Calculations on the gas-phase reaction Mg(OMe)2 + NH3 → Mg(NH2)(OMe) + MeOH with transition-state theory on ωB97M-V//PBE0-D3(BJ) (remark: not checked against measurements; the saddle lies below the separated products; the reactants first form a complex; the barrier from the reactants' complex may be much higher) yield a log10 of the rate per molecule in s⁻¹ under 100 Pa of the co-reactant (200 °C) of 2.2, a log10 of the rate per molecule in s⁻¹ under 100 Pa of the co-reactant (300 °C) of 3.3 and a log10 of the rate per molecule in s⁻¹ under 100 Pa of the co-reactant (400 °C) of 4.1.
Calculations on a complex of N on the O site and Sc on the Hf site in HfZrO4 (HZO) in No. 7 (polar orthorhombic phase, Hf and Zr in alternate (001) planes, charge +2, on the O site with 2 Hf at 2.04 to 2.13 Å and 1 Zr at 2.17 Å, atom: Sc with 6 O at 2.01 to 2.25 Å and 1 N at 2.09 Å, part of the defect) with PBEsol ΔSCF on r²SCAN geometries (remark: such values missed their lab check, which had only other elements) yield a core-level Sc 2p binding-energy shift (relative to Sc on Hf's site at charge -1) of -0.33 eV.
With ωB97M-V/C-PCM//B3LYP-D4, we obtain for the Si(OH)2O(SiH2O) ring + H2F3⁻ reaction (aqueous, Si-O cleavage at Si(OH)2-O, strained SiO2 cluster model) (associative attack at 1 molar etchant, with 3 more water molecules included explicitly) (remark: this method missed its lab check) a Gibbs energy of the reactant complex relative to the separated reactants (25 °C) of 7.1 kJ/mol, a Gibbs energy of the first transition state relative to the separated reactants (Si-F forms, 25 °C) of 29.7 kJ/mol, a Gibbs energy of the intermediate relative to the separated reactants (adduct, 25 °C) of -20.0 kJ/mol and a Gibbs energy of the product complex relative to the separated reactants (25 °C) of -108.7 kJ/mol.
Calculations on a shorted capacitor of polar (Pca21) Hf0.5Zr0.5O2 (001) between Mo(110) electrodes (8 cation planes thick, ordered alloy, bcc Mo strained to fit the film, abrupt single-domain model, polarization counted from cubic fluorite, with 1/2 N added for each outermost cation at its top interface) with LDA on r²SCAN+rVV10 geometries (remark: not checked against measurements; such voltages were far off in lab checks, mostly with the wrong sign) yield a built-in voltage (top electron barrier minus bottom, at zero displacement field) of 0.00 V.
Calculations on an ordered monolayer of the thiol C11H25NS (R-SH → RS* + ½ H2, R = 11-aminoundecyl) on clean RuAl(110) surface (3.19 molecules/nm², 2 per cell) with r²SCAN+rVV10 on rev-vdW-DF2 geometries (remark: not checked against measurements; r2SCAN+rVV10's magnetism here may be an artefact) yield a reaction energy per molecule (from the uncoated surface and the gas, negative if favourable) of -3.19 eV and a work function of the uncoated surface of 4.82 eV.
Calculations on N on O's site next to N on O's site in Si2N2O in Cmc21 (charge +1, spin 1/2, about Cs symmetry, nucleus: Si with 4 N at 1.69 to 1.84 Å, 2.7 Å from the atom with the most spin, mean of 2 alike) with PBEsol on HSE06 geometries yield a net spin on the atom (in its Voronoi cell) of 0.011 electrons.
Calculations on the reaction Ti(NMe2)4 → Ti(NMe2)3* + NMe2* (dissociative adsorption) on clean InP(110) (1.47 nm² supercell) with RPBE//r²SCAN+rVV10 (remark: r2SCAN+rVV10 missed its lab check on barriers; a higher saddle may lie on the way; the saddle covers only a later part of the step; the saddle covers only part of the step; the saddle may be that of another motion) yield a reverse barrier of 0.21 eV.
With ωB97M-V//ωB97X-D3(BJ), we obtain for the gas-phase dissociative electron attachment e⁻ + CrO2(OH)(OiPr) → CrO2(OH) + OiPr⁻ (remark: not checked against measurements; the double hybrid and the other functionals disagree) a thermochemical threshold energy at 0 K of 1.15 eV.